DFT results

α-quartz SiO₂(0001) with a silanol number of 9.7 OH/nm² (all geminal), etch step (*O)2Si(OH)2 + H2O(g) → (*O)Si(OH)3 + *OH (H2O breaking the Si-O back bond, with a neighbouring group of the surface as the proton's relay), computational cell spanning 1.44 nm² in the surface plane / r2SCAN+rVV10 (remark: charges from the smooth valence density) / total Bader charge of the atoms that came from the gas (at the transition state) -0.04 e / total Bader charge of the atoms that came from the gas (with the products adsorbed) -0.07 e